DFT results

crystal & space group & theory & magnetic moment [μ_B/atom] \\
\hline
CrVCl4 & C2/c & r2SCAN+U+rVV10 & 0.00 \\
Ba$_4$Fe$_3$HfO$_{12}$ & Im-3 & DFT-r2SCAN & 0.60 \\
rhombohedral Li4EuP2 & No. 166 & DFT-r2SCAN & 1.00 \\
Hf$_5$B$_2$O$_{13}$ & C2 & DFT-PBE & 0.00 \\